First-principles data

[r2SCAN+rVV10] hydroxylated α-Al2O3(0001) (15.3 bridging OH/nm²), C atom (in C5CrO5; bonded to O and Cr; one of 5 alike) of the adsorbed product of the step Cr(CO)6 → Cr(CO)5* + CO, coverage 0.73 per nm² (remark: the product may have lower forms): carbon–oxygen bond length = 1.15 Å, carbon–chromium bond length = 1.90 Å, height above the topmost non-hydrogen atom of the adsorbate-free surface = 2.5 Å